| formula | symmetry | system | functional | remark | result |
|---|---|---|---|---|---|
| RbKCa2P2 | P4mm | - | GGA-PBEsol | - | minimum optical phonon frequency ω_min at the Γ point (imaginary modes negative) 50.84 1/cm; one-third of the trace of the high-frequency dielectric tensor 5.604; long-wavelength index of refraction (isotropic average) 2.367 |
| rhombohedral potassium iodate | - | - | LDA | - | minimum optical phonon frequency ω_min at the Γ point (imaginary modes negative) 103.9 1/cm |
| MgCd4O5 | I4/m | +1% biaxial strain in the (100) plane | SevenNet-0 (machine-learned potential) | - | minimum optical phonon frequency ω_min at the Γ point (imaginary modes negative) -52.14 1/cm |
| cubic ZrGa7 | Fm-3m | - | PET-MAD-S 1.6 (machine-learned potential) | - | minimum optical phonon frequency ω_min at the Γ point (imaginary modes negative) 46.37 1/cm |
| trigonal Sc5FePo6 | P-31m | - | GGA-PBEsol | not the ground state | minimum optical phonon frequency ω_min at the Γ point (imaginary modes negative) -26.65 1/cm |
| tetragonal Ti3Ru2Zn | P4/mmm | - | PET-OMAD-S (machine-learned potential) | - | minimum optical phonon frequency ω_min at the Γ point (imaginary modes negative) 106.6 1/cm |
| monoclinic Hf2TeSe4S2 | C2 | - | r2SCAN+rVV10 | - | minimum optical phonon frequency ω_min at the Γ point (imaginary modes negative) 48.00 1/cm |
| Cs2PtCl2Br2 | Pmm2 | - | HSE | - | minimum optical phonon frequency ω_min at the Γ point (imaginary modes negative) 46.61 1/cm |
| orthorhombic MnNi4 | Immm | - | GGA-PBEsol | - | minimum optical phonon frequency ω_min at the Γ point (imaginary modes negative) 124.3 1/cm |
| rhombohedral ScHfN2 | R-3m | - | GGA-PBEsol | - | minimum optical phonon frequency ω_min at the Γ point (imaginary modes negative) 186.5 1/cm; basal-plane resistivity due to electron-phonon scattering at 300 K 9.843 μΩ-cm; phonon-limited resistivity along the c axis at 300 K 9.884 μΩ-cm; λ 0.405; conduction-electron mean free path at 300 K 10.71 nm |
| trigonal In3BN3P | P3m1 | +1% biaxial strain in the (11-20) plane | r²SCAN | - | minimum optical phonon frequency ω_min at the Γ point (imaginary modes negative) 60.19 1/cm |
| trigonal HfHgSe2 | P3m1 | - | GGA-PBEsol | - | minimum optical phonon frequency ω_min at the Γ point (imaginary modes negative) 15.61 1/cm |
| tetragonal Ti2PdSb3 | P-4m2 | - | PET-OMAD-S (machine-learned potential) | - | minimum optical phonon frequency ω_min at the Γ point (imaginary modes negative) 77.07 1/cm |
| Nb3B2 | P4/mbm | - | MACE-MPA-0 (machine-learned potential) | - | minimum optical phonon frequency ω_min at the Γ point (imaginary modes negative) 172.8 1/cm |
| cubic AgNi4Sn | F-43m | on the lattice of AgCu4Sn | GGA-PBEsol | - | minimum optical phonon frequency ω_min at the Γ point (imaginary modes negative) 70.96 1/cm |
| orthorhombic Y4AgAl3 | Pmmm | - | PET-OMAD-S (machine-learned potential) | - | minimum optical phonon frequency ω_min at the Γ point (imaginary modes negative) 21.98 1/cm |
| trigonal MgCd3Te4 | P3m1 | - | PET-OMat-S (machine-learned potential) | - | minimum optical phonon frequency ω_min at the Γ point (imaginary modes negative) 23.61 1/cm |
| monoclinic SrCa3Sn2O8 | Pm | - | rigid-ion Morse (force field) | - | minimum optical phonon frequency ω_min at the Γ point (imaginary modes negative) 91.23 1/cm |
| cubic PdMgSn | F-43m | - | PET-OMAD-S (machine-learned potential) | - | minimum optical phonon frequency ω_min at the Γ point (imaginary modes negative) 151.0 1/cm |
| tetragonal PbSnSe2 | P4/mmm | - | r²SCAN | - | minimum optical phonon frequency ω_min at the Γ point (imaginary modes negative) -74.87 1/cm |
| rhombohedral In3Al2P2As3 | R3m | - | GGA-PBEsol | - | minimum optical phonon frequency ω_min at the Γ point (imaginary modes negative) 34.47 1/cm |
| trigonal germanium disulfide (GeS2) | P3_121 | +1.5% biaxial strain in the (0001) plane, other dimensions held | HISS | - | minimum optical phonon frequency ω_min at the Γ point (imaginary modes negative) 50.05 1/cm |
| tetragonal LuMgNO | P4/mmm | - | PET-OMat-S (machine-learned potential) | - | minimum optical phonon frequency ω_min at the Γ point (imaginary modes negative) 124.1 1/cm |
| orthorhombic SiSSe | Ima2 | +2% biaxial strain in the (010) plane | PET-OMAD-S+D3(BJ) (machine-learned potential) | doubtful: it relaxed to a cell whose proportions differ from the given one's by over 8% | minimum optical phonon frequency ω_min at the Γ point (imaginary modes negative) 80.37 1/cm |